Computed values

KLuO₂ (No. 194) | DFT-HSE06 | calculated minimum direct band gap 5.414 eV
Cs2KLaCl6 (Fm-3m) | DFT-HSE06 | calculated minimum direct band gap 6.368 eV